Within hybrid DFT (HSE06), tetragonal LiIn<sub>2</sub>SbTe<sub>2</sub> (space group I-4m2, no. 119) ((110) in-plane biaxial strain of +0.75%) is found to have a calculated VBM–CBM gap of 1.08 eV.